First-principles data

[DD-r2SCAN] HfO2 (Pca21), Mg on Hf's site, in its lowest form at each charge (remark: not checked against measurements): lowest principal value of the force dipole tensor at defect charge q = -2, Fermi level at the top of the valence band (positive when it dilates the crystal) = -0.4 eV, elastic dipole P_mid (intermediate eigenvalue, positive for outward expansion of the crystal), charge -2, E_F = VBM = 4.9 eV, largest eigenvalue of the defect force-dipole tensor at charge -2, with the Fermi level at the valence band edge (positive when the defect expands the lattice) = 6.8 eV
[DD-r2SCAN] 3C-carborundum, Ir at the Si position (Ir_Si), in its lowest form at each charge (remark: not checked against measurements): lowest eigenvalue of the elastic dipole tensor in charge state 0 (positive for lattice expansion) = 7.1 eV, intermediate eigenvalue of the elastic dipole tensor in charge state 0 (positive for lattice expansion) = 7.1 eV, P_1 in the 0 charge state (elastic dipole principal values ordered P_1 ≥ P_2 ≥ P_3, positive for dilatation of the crystal) = 12.1 eV
[r²SCAN] aluminium nitride (AlN), Sn interstitial (Sn_i), in the lowest form on its migration path (remark: depends on the cell's size; a rival form or path lies close; not checked against measurements): lowest eigenvalue of the elastic dipole tensor in charge state 0 (positive for lattice expansion) = 31.8 eV, intermediate eigenvalue of the elastic dipole tensor in charge state 0 (positive for lattice expansion) = 37.6 eV, P_1 in the 0 charge state (elastic dipole principal values ordered P_1 ≥ P_2 ≥ P_3, positive for dilatation of the crystal) = 42.5 eV
[r²SCAN] wurtzite GaN (P63mc), As on N's site next to F on N's site, in its lowest form at each charge (remark: not checked against measurements): lowest principal value of the force dipole tensor at defect charge q = +2, Fermi level at the top of the valence band (positive when it dilates the crystal) = 22.6 eV, elastic dipole P_mid (intermediate eigenvalue, positive for outward expansion of the crystal), charge +2, E_F = VBM = 31.0 eV, largest eigenvalue of the defect force-dipole tensor at charge +2, with the Fermi level at the valence band edge (positive when the defect expands the lattice) = 33.7 eV
[DD-r2SCAN] elemental silicon (Si), Pt substitutional (Pt_Si), in its lowest form at each charge (remark: the spin is unsure): lowest eigenvalue of the elastic dipole tensor in charge state 0 (positive for lattice expansion) = -6.2 eV, intermediate eigenvalue of the elastic dipole tensor in charge state 0 (positive for lattice expansion) = -5.9 eV, P_1 in the 0 charge state (elastic dipole principal values ordered P_1 ≥ P_2 ≥ P_3, positive for dilatation of the crystal) = 8.3 eV